crystal & system & method & remark & excess specific resistance relative to the clean boundary [fΩ m²] & area-specific resistance [fΩ m²] & average probability of electron reflection [%] & ballistic Landauer conductance per unit area [×10¹⁵ S/m²] \\
\hline
F at the (10-11)[1-210] symmetric tilt grain boundary in hcp Ru & substituting for Ru, 7.6 solute atoms per nm² & PBEsol + Landauer transport & the same calculation in r2SCAN missed its lab check on pure metals' clean boundaries; the solute changed the boundary's structure & 0.457 & 0.741 & 54.5 & 0.7356 \\
Cl in the core of the Σ5 (001) CSL twist boundary in bcc Mo & interstitial, 2.01 solute atoms per nm² & LAK + Landauer transport & the same calculation in r2SCAN missed its lab check on pure metals' clean boundaries; may not be converged & 0.31 & 1.50 & 64.2 & 0.4285 \\